Computed values

Compound	System	Theory	Remark	Electric quadrupole coupling constant C_Q of the O-17 nucleus [MHz]
amorphous InGaZnO4 generated with a cooling rate of 3 K/ps	O atom (bonded to 3 In and 1 Zn at 2.11 to 2.17 Å), undefected host, quenched structure no. 3	r2SCAN with semicore states	such values missed their lab check; a learned potential made the glass	3.52